| Compound | Symmetry | Method | ΔHf [eV atom⁻¹] |
|---|---|---|---|
| CaBeF4 | I41/amd | r²SCAN | -3.9 |